Q: What does HSE06@PBE give for the (110) surface of SnSiO4 (C222_1) (15.3 Å film)?
A: The calculated band gap is 4.34 eV.

Task: estimate the CHGNet 0.3.0+D3(BJ) (machine-learned potential) result for the (001) surface of SnGeO4 (P-421m) (12.2 Å film).
Answer: specific surface energy 1.85 J/m^2

Task: estimate the DFT (PBEsol) result for the (110) surface of ZrTi3N4 (P4/mmm) (8.6 Å film).
Answer: near-Fermi-level density of states (DOS, window half-width ≈ 0.2 eV) 0.451 states/eV per atom

Q: What does HSE06@PBE give for Sb substituting for As (next to 2 Al and 2 Ga) in Ga2AlAs3 (P2) (1 in 12)?
A: The calculated largest gap near EF is 1.101 eV and the calculated electronic gap between occupied and empty levels is 1.101 eV.

Task: estimate the DFT (PBEsol) result for Ca2Si2As3Br3 (Cm).
Answer: mean shortest distance from As to any other atom 2.362 Å

Q: What does PBE+D3(BJ) give for the (11-20) surface of Ga3Al2As5 (R3m) (8.1 Å film)?
A: The EA is 3.87 eV.

Q: What does DFT-LDA give for tantalum ditelluride (P6_3mc) (remark: doubtful: it includes the strain energy of another functional's geometry)?
A: The E_form is -0.29 eV atom⁻¹.

Q: What does DFT-LDA give for neutral antisite tellurium on the selenium sublattice (Te_{Se}) in a sheet of GeSb2SeTe3 (28-atom cell) (remark: doubtful)?
A: The EA is 4.30 eV.

Q: What does MACE-MPA-0+D3(BJ) (machine-learned potential) give for a neutral yttrium vacancy defect (Vac_{Y}) in yttrium niobate (P2/c) (24-atom cell, from the pure elements)?
A: The ΔEf is 13.25 eV.

Q: What does DFT (PBEsol) give for a neutral Ga vacancy (site 1 of 3) in InGaN2 (Cm) (36-atom cell, from the pure elements)?
A: The ΔEf is 7.42 eV.

Q: What does DFT (PBEsol) give for NaTl-type LiCd (Fd-3m)?
A: The unit cell dimension a is 6.598 Å.
When it is measured, a = 6.7 Å (γ cF16).

Q: What does DFT (PBE) give for the (110) surface of chalcopyrite cadmium tin arsenide (6.5 Å film) (remark: doubtful: it includes the strain energy of another functional's geometry)?
A: The specific surface energy is 0.47 J/m^2.

Task: estimate the DFT (PBE) result for the (110) surface of HfZrC2 (P4/mmm) (7.0 Å film).
Answer: electron work function 3.91 eV

Q: What does PET-OMat-S (machine-learned potential) give for Co5Pt (P2/m)?
A: The lowest optical-branch frequency at the BZ center (negative for an imaginary mode) is 93.39 1/cm.

Task: estimate the PET-OMat-S (machine-learned potential) result for Mn2SSe (P3m1) (remark: not the ground state).
Answer: elastic stiffness c44 15.89 GPa, ν (Hill average) 0.346, longitudinal wave velocity of the polycrystalline aggregate 4.451 km/s, S-wave velocity of the polycrystalline material 2.161 km/s and θD from elastic constants 249.6 K

Q: What does PBE+D3(BJ) give for a 2D slab of PtSSe (P2_1/m) (3 layers)?
A: The ionization energy is 4.98 eV.